Calculated properties

SbTeSe (C2/m), (100) surface, 18.8 Å film / DFT (PBEsol) / WF: 5.18 eV
BaMgPt2Al (I-4m2) / HSE06 hybrid DFT / computed bandgap: 0.00 eV
Ca6NbO8 (Fm-3m), neutral O interstitial, 30-atom cell / DFT (PBEsol) / DOS near E_F (about ±0.4 eV): 0.002 states/eV per atom
NbRu₂RhAl₂ (P4mm), Ni on the Ru site (8-fold site), 1 out of 8 / r2SCAN meta-GGA / DOS near E_F (about ±0.4 eV): 0.446 states/eV per atom
ordered In₀.₅Ga₀.₅S₀.₅Se₀.₅ (Cm), 2D sheet, number of layers: 3 / rev-vdW-DF2 (remark: doubtful) / ionization potential: 5.65 eV
Zn₈N₄H₃F (C222) / r2SCAN meta-GGA / m_e*: 0.28 m₀
Li₄IrO₄ (I4/m), (110)-oriented surface, 10.1 Å slab / HSE06 hybrid DFT (remark: not the ground state) / ionization potential: 4.98 eV
BaLaPd₂Ga₂, (112̄0)-cut slab, slab thickness of about 9 Å / PBEsol+DMFT / largest paramagnetic-state d-shell local moment at long times: 0.014 μ_B / maximum short-time (τ = 0) d-shell moment: 0.728 μ_B / quasiparticle mass renormalisation: 1.005
Ti₆RuCo₃Cu₂ (P4mm), Fe on the Ru site, 1 out of 4 / PET-OMat-S (machine-learned potential) / substitutional energy: 0.60 eV
V₂Mo₅ (C2/m), (100)-oriented surface, 9.6 Å slab / DFT (PBEsol) / computed bandgap: 0.00 eV
Sc₄PdAg₃ (P4/mmm), neutral Ag on the Sc site (8-fold site), pure-element reservoirs, 32-atom supercell / DFT (PBEsol) / defect formation energy: 0.70 eV
Ta5W4Cu (P4/mmm), (110) surface, 9.1 Å film / HSE06 hybrid DFT / computed bandgap: 0.00 eV